crystal; space group; system; functional; remark; result
Pb2FeTaO6; P4/mmm; -; DFT-PBE; not the ground state; theoretical band gap 0.00 eV
cubic perovskite magnesium metastannate; -; -; DFT-r2SCAN; -; volume 12.6 Å³/atom
PbSnSbBi; R3m; at 0.5 GPa; PET-OMat-S (machine-learned potential); -; volume 36.1 Å³/atom
L10 PdMn; -; -; LDA (VWN); -; theoretical band gap 0.00 eV
orthorhombic W-Mo compound WMo₆; Fmmm; -; DFT-PBEsol; -; density of states within about 0.2 eV of the Fermi level 0.566 states/eV per atom
orthorhombic ordered Zr₀.₂₅Ti₀.₇₅O₂; Immm; (001) biaxial strain, ε = +1%; DFT-PBEsol; -; "hole mass (harmonic mean over directions) 2.290 m_e; energy relative to the unstrained cell 3.782 meV/atom; mean in-plane stress, positive in tension 5.846 GPa"
monoclinic Ti₂CrN₃ (titanium chromium nitride); C2/m; -; PET-OMat-S (machine-learned potential); -; formation energy -1.32 eV/atom
wurtzite beryllium telluride; P6₃mc; (0001)-plane biaxial strain: -2.25%, cell clamped out of plane; PET-OMat-S (machine-learned potential); -; "energy relative to the unstrained cell 11.00 meV/atom; mean in-plane stress, positive in tension -3.627 GPa"